Within PBEsol, an α-In₂Se₃-type monolayer of In₂SeTe₂ (Se-In-Te-In-Te from the bottom) (the polar form is the one with its fourfold metal below, in a form with sixfold metals and the middle anion off-centre, on the polar form's lattice) (remark: not checked against measurements; rough, as the gap is nearly or fully closed; the gap closes away from the polar form, so it's sensitive to the k-mesh) is found to have an energy relative to the polar phase of -24.24 meV per 5-atom cell. Within HSE06 on r²SCAN+rVV10 geometries, an α-In2Se3-type monolayer of AlInSe3 (Se-Al-Se-In-Se from the bottom) (the polar form is the one with its fourfold metal below, in a form with sixfold metals and the middle anion centred (AbCaB), on the polar form's lattice) (remark: not checked against measurements) is found to have an energy relative to the polar phase of 353.05 meV per 5-atom cell. an AlGaSe₂Te monolayer of the α-In₂Se₃ structure type, stacked Se-Al-Te-Ga-Se upward from the bottom (AbBaC polar variant clamped to the reference lattice, the reference being the polar form with tetrahedral metal at the bottom) was studied in r2SCAN (remark: not checked against measurements; the gap closes away from the polar form, so it's sensitive to the k-mesh; the polar form is unstable), where its energy relative to the polar phase equals -19.66 meV per 5-atom cell. an AlGaSSe₂ monolayer of the α-In₂Se₃ structure type, stacked Se-Al-S-Ga-Se upward from the bottom (opposite-polarity state, independently optimized lattice, zero at the polar form with the fourfold cation beneath) was studied in LDA (remark: not checked against measurements), where its energy relative to the polar phase equals -390.10 meV per 5-atom cell. Within LDA, an AlInSSe₂ monolayer of the α-In₂Se₃ structure type, stacked Se-Al-S-In-Se upward from the bottom (AbBaC polar variant clamped to the reference lattice, the reference being the polar form with tetrahedral metal at the bottom) (remark: not checked against measurements) is found to have an energy relative to the polar phase of 3.36 meV per 5-atom cell. Within r²SCAN+rVV10, an α-In2Se3-type monolayer of GaInSeTe2 (Te-Ga-Se-In-Te from the bottom) (the polar form is the one with its fourfold metal below, in a form with sixfold metals and the middle anion centred (AbCaB), on the polar form's lattice) (remark: not checked against measurements; the gap closes away from the polar form, so it's sensitive to the k-mesh) is found to have an energy relative to the polar phase of 782.62 meV per 5-atom cell. Within r2SCAN, an α-In2Se3-type monolayer of In2S2Se (S-In-S-In-Se from the bottom) (the polar form is the one with its fourfold metal below, in a form with sixfold metals and the middle anion off-centre, on its own relaxed lattice) (remark: not checked against measurements) is found to have an energy relative to the polar phase of 32.33 meV per 5-atom cell. an α-In₂Se₃-type monolayer of Al₂SeTe₂ (Se-Al-Te-Al-Te from the bottom) (AbBaC polar variant clamped to the reference lattice, the reference being the polar form with tetrahedral metal at the bottom) was studied in r2SCAN (remark: not checked against measurements), where its energy relative to the polar phase equals -9.62 meV per 5-atom cell.